Simulation summary

## Nb6IrAu (Pm-3), 1 + 1 superlattice
vdW-DF-cx results
remark: doubtful: it includes the strain energy of another functional's geometry
formation energy: -0.26 eV/atom

## CrSe2, sheet, two layers, parallel, Se over Cr
r2SCAN+rVV10 results
magnetic moment: 0.78 μB/atom

## NiClBr, two-dimensional crystal, two monolayers stacked with a 180° twist, chlorine above nickel
DFT-HSE06 results
calculated band gap: 3.07 eV

## HfGeZr2O8 (P1), 2 + 2 superlattice
DFT-PBEsol results
remark: doubtful: it includes the strain energy of another functional's geometry
formation energy: -3.09 eV/atom

## niobium diselenide (NbSe2), two-dimensional crystal
rev-vdW-DF2 results
density of states within about 0.2 eV of the Fermi level: 0.923 states/eV per atom

## Zn2MgCdSe4 (P3m1, No. 156)
DFT-PBEsol results
electron effective mass: 0.10 m_e

## RuAlBi2O6 (R3, No. 146), superlattice, 2/2 stacking
DFT-PBE results
density: 8.739 g/cm³
mean distance to the nearest neighbour: 2.053 Å
lattice constant a: 5.554 Å
lattice constant c: 27.40 Å
mean distance from Ru to its 6 nearest neighbours: 2.066 Å
mean distance from Al to its 6 nearest neighbours: 1.963 Å

## Cd2SSe (P3m1, No. 156)
DFT-PBE results
remark: doubtful: it includes the strain energy of another functional's geometry
formation energy: -0.61 eV/atom

## MoHfCN (P-3m1, No. 164), superlattice, 4/4 stacking
DFT-PBE results
volume: 11.5 Å³/atom

## SrBaF4 (P4/mmm, No. 123), superlattice, 1/1 stacking
DFT-HSE06 results
calculated band gap: 8.37 eV

## cadmium bromide (CdBr2), two-dimensional crystal, 2L, θ = 180°, Br atop Br
DFT-HSE06 results
ionization potential: 8.04 eV

## Ru2Co2Zn2SiGe (P-4m2), 1 + 1 superlattice
SevenNet-l3i5 (machine-learned potential) results
formation energy: -0.22 eV/atom